Computed values

With r2SCAN, we obtain for LaCo2B2 (space group I4/mmm) an average on-site IFC (La) of 95 N/m, an average on-site IFC (Co) of 278 N/m and an average on-site IFC (B) of 186 N/m.
Calculations on B1 K1 O2 (space group #167) with r2SCAN yield an average on-site IFC (K) of 48 N/m, an average on-site IFC (B) of 648 N/m and an average on-site IFC (O) of 380 N/m.